DFT results

Formula	Symmetry	Functional	Result
Ga2Al2P3As	R3m	mBEEF	calculated smallest direct gap 2.001 eV
cubic Cs₃AuO	No. 221	DFT (r2SCAN)	mean distance to the nearest neighbour 3.148 Å; lattice constant a 5.814 Å; mean distance from the Cs site to its 2 nearest neighbours 2.907 Å
orthorhombic ordered Sc₀.₇₅Ga₀.₂₅N	No. 65	DFT (r2SCAN)	longest distance from Ga to its first shell of neighbours 2.278 Å
AgAlO2	Pna21	M06-SX	calculated smallest direct gap 2.907 eV